α-cristobalite SiO2(101) with 4.9 single silanols per nm², O atom (in C6H17HfN2O2; bonded to H, O and Hf; donating an H bond to O) of the adsorbed product of the step O-Hf(NEtMe)3* + H2O2 → O-Hf(NEtMe)2(OOH)* + HNEtMe (earlier: Hf(NEtMe)4 binds at O-H and loses NEtMe as HNEtMe), coverage 0.61 per nm² by r²SCAN on r²SCAN+rVV10 geometries (remark: the product may have lower forms; less sure, as electrons probably drifted into a level that the hole pulls down) => net Bader charge of the core-ionized oxygen atom, core-hole charge included -0.69 e, change in adsorbate Bader electron population from the ground state to the core-hole state (overestimates electron transfer) 0.14
monoclinic HfO2 (space group P2_1/c), Si-for-Hf substitution adjacent to a vacant O site (SiHf–VO), charge 0, on the O site with 3 Hf at 2.04 to 2.14 Å by r2SCAN => O Bader charge (one atom, 4.0 Å from the defect center) -1.36 e, O Bader charge (one atom, 5.1 Å from the defect center) -1.34 e